DFT results

r2SCAN run on Na3PSe4 [P-421c] finished: magnetic moment = 0.00 μ_B/atom
r2SCAN run on LiGaSi2O6 clinopyroxene [#15] finished: magnetic moment = 0.00 μ_B/atom
PBE run on NdMg3 [R-3m] (remark: 4f moments left out) finished: magnetic moment = 0.00 μ_B/atom
r2SCAN run on rhombohedral NaGa(CO3)2 [#148] finished: magnetic moment = 0.00 μ_B/atom
r2SCAN+U run on monoclinic RbCr2F6 [#5] finished: magnetic moment = 0.00 μ_B/atom
r2SCAN run on monoclinic FeAl3O6 [#6] finished: magnetic moment = 0.00 μ_B/atom
r2SCAN+rVV10 run on BeGa2S4 [I-4] finished: magnetic moment = 0.00 μ_B/atom
r2SCAN run on monoclinic NaLiGeO3 [#7] finished: magnetic moment = 0.00 μ_B/atom
r2SCAN+rVV10 run on Cr2S2Cl [Pnma] finished: magnetic moment = 1.40 μ_B/atom
HSE06 run on antifluorite lithium sulphide finished: magnetic moment = 0.00 μ_B/atom
r2SCAN run on monoclinic CsTl4F5 [#12] finished: magnetic moment = 0.00 μ_B/atom
r2SCAN+D4 run on triclinic C6S8 [#2] finished: magnetic moment = 0.00 μ_B/atom
r2SCAN+U run on monoclinic AgWF8 [#11] finished: magnetic moment = 0.00 μ_B/atom
r2SCAN run on rhombohedral Li7Mo4N8 [#166] finished: magnetic moment = 0.00 μ_B/atom
HSE06 run on CaSnO3 [I4/mcm] finished: magnetic moment = 0.00 μ_B/atom
r2SCAN+rVV10 run on tetragonal BiPdO2Cl [#107] finished: magnetic moment = 0.00 μ_B/atom
PBE run on tetragonal Mn3NiC [#115] finished: magnetic moment = 0.00 μ_B/atom
HSE06 run on rhombohedral RbK2Ag3Sb2 [#166] finished: magnetic moment = 0.00 μ_B/atom
PBE run on Rh2HfSn [Fm-3m] finished: magnetic moment = 0.00 μ_B/atom
r2SCAN run on tetragonal ThSnI [#129] finished: magnetic moment = 0.00 μ_B/atom
HSE06 run on Cu2GeSe3 [Cc] finished: magnetic moment = 0.00 μ_B/atom
r2SCAN+U+rVV10 run on CrO(OH) [Cmc21] finished: magnetic moment = 0.00 μ_B/atom
PBE run on tetragonal Sc2Cu [#140] finished: magnetic moment = 0.36 μ_B/atom
r2SCAN+rVV10 run on orthorhombic Cr3COF3 [#44] (remark: the magnetic order is undecided) finished: magnetic moment = 0.38 μ_B/atom
r2SCAN run on orthorhombic Na2LiPO4 [#36] finished: magnetic moment = 0.00 μ_B/atom
PBE run on orthorhombic Tm3Pt4Ge4 [#71] (remark: 4f moments left out) finished: magnetic moment = 0.00 μ_B/atom
r2SCAN+U run on triclinic BeAl2VO6 [#2] finished: magnetic moment = 0.00 μ_B/atom
PBE run on tetragonal LiMn5Ge2 [#122] finished: magnetic moment = 0.25 μ_B/atom
r2SCAN run on orthorhombic BeB2C2 [#57] finished: magnetic moment = 0.00 μ_B/atom
r2SCAN run on MgTiNi2Sb2 [R3m] finished: magnetic moment = 0.00 μ_B/atom
r2SCANh run on monoclinic LuBeTaO5 [#15] finished: magnetic moment = 0.00 μ_B/atom
PBE run on orthorhombic K2Pt2Zn [#72] finished: magnetic moment = 0.00 μ_B/atom